DFT results

r2SCAN gives CsCuHfTe₃ in Cmcm, no. 63 a formation enthalpy of -0.9 eV atom⁻¹.
r2SCAN gives Hf₄BN₃ in R-3m, no. 166 a formation enthalpy of -1.6 eV atom⁻¹.
r²SCAN+rVV10 gives LaCoGe3 in I4mm a formation enthalpy of -0.6 eV atom⁻¹.
r²SCANh predicts that CaBiTaO5 in Pbca has a formation enthalpy of -2.7 eV atom⁻¹.